Simulation summary

* SrBaSi4 (P6/mmm): r2SCAN calculated bandgap energy 0.00 eV
* VLiNaF6 (P312): LDA cell volume per atom 10.5 Å3/atom
* Bi2TiHf3As2 (P-3m1), ordered P-3m1 structure with 50% unlike-atom pairs: vdW-DF3-opt1 density of states N(E) averaged over approximately E_F ± 0.4 eV 0.383 states/eV per atom
* ScTiZr6 (P-6m2): PBEsol+DMFT largest lasting magnetic moment of any d shell in the paramagnetic regime 0.168 Bohr magnetons, largest unscreened (instantaneous) d-shell local moment 1.635 Bohr magnetons, quasiparticle mass renormalization 1.045
* Li5HF4 (R-3m), +4.5% biaxial strain in the (0001) plane, other dimensions held: PBEsol conduction-band effective mass 0.74 mₑ
* PNO2Br6 (C2/m): LDA (remark: doubtful) conduction-band effective mass 5.15 mₑ
* InRh6Ir (P4/mmm), uniaxial strain ∥ [001]: +1.5%: WC density of states N(E) averaged over approximately E_F ± 0.2 eV 0.922 states/eV per atom
* Zn3Pb4S7 (R3m): PET-OMat-S (machine-learned potential) (remark: doubtful: it relaxed to a cell whose proportions differ from the given one's by over 8%) formation energy from the elements -0.48 eV atom⁻¹